Simulation summary

At the DFT-PBE level, a two-dimensional crystal of O$_{2}$PtZn [P4/nmm] (1-layer slab) shows an ionization energy of 5.69 eV.

According to DFT-PBE, the (11$\bar{2}$0) face of GaInO$_{4}$Zn [R3m] (6.7 Å thick layer) has an ionization energy of 6.34 eV.